When an As dangling bond (backed by one As, one Ga and one In) with added F near the interface of Al2O3 on As-terminated In0.5Ga0.5As(001) (1.3 Å into the In0.5Ga0.5As from interface 2, the lower As-terminated (001) face of In0.5Ga0.5As against Al2O3) is calculated with r2SCAN meta-GGA (remark: one site in one model; a lower structure may be missing; the passivant doesn't stay bonded at the defect; the defect moves or rebonds away from this site; the same calculation in HSE06 missed its lab check), the thermodynamic charge-state transition energy (-1/-2) from the valence band top of In0.5Ga0.5As is 0.05 eV.